Compound  Space group  System  Functional  Remark  Lower limit of the stable charge states [e]
zinc-blende Ge0.5Si0.5  F-43m  platinum atom occupying a germanium lattice site  r²SCAN with HSE06 band edges  a charge may not be stable  -2
α-Si3N4  P31c  Fe on Si's site, on the 6c site with 4 N neighbours at a mean 1.74 Å  DD-RSH-CAM  this method missed its lab check  -2
YAG (yttrium aluminium garnet)  Ia-3d  tantalum atom occupying an yttrium lattice site  r²SCAN with HSE06 band edges  the carriers may be the host's own; a charge may not be stable  -1
cubic diamond (carbon)  -  substitutional palladium dopant  r²SCAN with HSE06 band edges  a charge may not be stable  -2